Simulation summary

H-terminated Si₀.₅Ge₀.₅(100)-(2×1), one H per dimer atom, with added O at 6.5 nm⁻², recoil ejection of SiO from the surface, kick along the outward normal to the group SiO as a whole with ligands that it shared with its neighbours, which has 2 Si-Si, 1 Si-Ge and 1 O-Si bonds to the surface and whose Si lies 3.56 Å below the highest atom, 1.22 nm² cell at 0 K, one trajectory after a recoil of 11.18 eV by r²SCAN molecular dynamics → magnetic moment summed over the atomic spheres of the SiO at 88.03 fs 0.11 Bohr magnetons, magnetic moment summed over the atomic spheres of the SiO at 106.03 fs 0.09 Bohr magnetons, magnetic moment summed over the atomic spheres of the SiO at 125.53 fs 0.09 Bohr magnetons, magnetic moment summed over the atomic spheres of the SiO at 148.03 fs 0.03 Bohr magnetons, magnetic moment summed over the atomic spheres of the SiO at 172.03 fs 0.02 Bohr magnetons
reaction AlH(CH3)2* → AlH(CH3)* + CH3* on Al/Sc-terminated Al3Sc(111) precovered with 2.5 Me-amd per nm², 2.03 nm² cell, Me-amd: N,N'-dimethylacetamidinate by RPBE//rev-vdW-DF2 (remark: this method puts whole depositions too far uphill) → ΔrE for separately adsorbed species -0.72 eV
a-In-Ga-O (cation ratio In:Ga = 1:5), O atom (bonded to 2 Ga; 3.95 Å from the defect) at interstitial H (charge -1; as a hydroxyl; nearest metals Ga at 2.4 Å, Ga at 2.5 Å, Ga at 2.5 Å, Ga at 2.7 Å and Ga at 2.8 Å) by DFT-r2SCAN (remark: such values missed their lab check; a learned potential made the glass; metals trap two of the electrons, and in HSE06 such forms are almost never as stable as charge +1) → NQCC C_Q for ¹⁷O -6.13 MHz, electric-field-gradient (EFG) asymmetry η 0.84
the aqueous cleavage of the Si-Ge bond of SiH2(GeH3)-GeH3 (a cluster model of SiGe) by F⁻ with NH4⁺, 3 further explicit waters, etchant at 1 mol/L, its parts already together, associative path by PBE0-D3(BJ)/SMD//B3LYP-D4 (remark: this method missed its lab check) → G(product complex) − G(separated reactants) at 25 °C 6.4 kJ/mol
diamond(100)-(2×1), with one H on each dimer atom, after replacing 1.0 H per nm² by F, reaction H(surface) + 1/2 F2(g) → F(surface) + 1/2 H2(g), 1.01 nm² slab cell by HSE06//r²SCAN+rVV10 (remark: r2SCAN+rVV10 missed its lab check on metals) → mean reaction energy between zero coverage and this coverage -2.07 eV
BN, recoiling B atom, hexagonal BN structure, bonded to 3 N, 192-atom cell at 0 K, at r2SCAN+rVV10's lattice, kicked about 3° off [11-20], 33° from pointing at a bonded neighbour, on a line that passes 0.1 Å from the B atom 2.5 Å ahead, one trajectory after a recoil of 81 eV by DFT-r2SCAN (remark: not checked against measurements) → excess potential energy ΔE_pot over the pristine lattice at the trajectory's highest-energy snapshot 56.74 eV
initially bare Ge(100), with buckled dimers (p(2×2)), then modified (added F: 15.6 per nm²), recoil ejection of GeF3 from the surface, kick along the outward normal to the group GeF3 as a whole, which has 1 Ge-Ge bond to the surface and whose Ge lies 1.12 Å below the highest atom, 1.28 nm² cell at 0 K, one trajectory after a recoil of 3.807 eV by r²SCAN molecular dynamics → magnetic moment summed over the atomic spheres of the GeF₃ at 24.39 fs 0.00 Bohr magnetons, magnetic moment summed over the atomic spheres of the GeF₃ at 50.54 fs 0.00 Bohr magnetons, magnetic moment summed over the atomic spheres of the GeF₃ at 79.96 fs 0.00 Bohr magnetons, magnetic moment summed over the atomic spheres of the GeF₃ at 125.73 fs 0.43 Bohr magnetons, magnetic moment summed over the atomic spheres of the GeF₃ at 184.57 fs 0.65 Bohr magnetons
aqueous-phase reaction of Si(OH)F₂-OH with H₃PO₄ and H₃O⁺ that breaks the Si–O bond, 3 additional explicit water molecules, 1 M preassociated etchant, associative pathway by PBE0-D3(BJ)/SMD//B3LYP-D4 (remark: this method missed its lab check; the change with temperature is unreliable) → log10 of the pseudo-first-order Eyring rate constant per bond in s⁻¹ at 80 °C and 1 mol/L preassociated etchant 4.4, log10 of the pseudo-first-order Eyring rate constant per bond in s⁻¹ at 160 °C and 1 mol/L preassociated etchant 4.2
diamond cubic Si (Fd-3m), Au on Si's site next to Sb on Si's site, charge +1, spin 1/2, about Cs symmetry, nucleus: Si with 4 Si at 2.35 to 2.36 Å, 3.77 Å from the atom with the most spin, mean of 2 alike by DFT-HSE06 (remark: the ground state is unsure; the isotropic part lacks core polarization) → ²⁹Si a_iso -17.9 MHz, ²⁹Si dipolar hyperfine coupling T (A∥ = a_iso + 2T) -4.63 MHz
reaction Cu(hfac)(vtms)* → Cu(vtms)* + hfac* on Al-terminated θ-CuAl2(001) precovered with 13.7 H per nm², 1.83 nm² cell, hfac: hexafluoroacetylacetonate, vtms: vinyltrimethylsilane, SiC5H12 by optB88-vdW//rev-vdW-DF2 (remark: the same calculation in rev-vdW-DF2 missed its lab check on clean surfaces' barriers; the surface itself rearranges; the layer rearranges into a higher form than its reference, and a lower one may exist; it may split as it lands; may include a further rebuilding of the surface) → Ea from the adsorbed reactant 0.02 eV
oxygen vacancy (V_O) close to the interface between amorphous La₂O₃ and amorphous HfO₂, d = 1.5 Å from interface 2 into a-La₂O₃, first shell 1 Hf / 2 La, EF = EV (a-La₂O₃), μ ref. O₂ molecule by HISS (remark: one site in one model; not checked against measurements) → formation energy of the +1 charge state 2.43 eV, formation energy of the 0 charge state 6.90 eV
a-Ga-Zn-O (cation ratio Ga:Zn = 5:1), O atom (bonded to 3 Ga at 1.87 to 1.89 Å), sample 7, generated by quenching, no defect introduced by HSE06 on r²SCAN geometries (remark: such values missed their lab check; a learned potential made the glass) → NQCC C_Q for ¹⁷O 6.06 MHz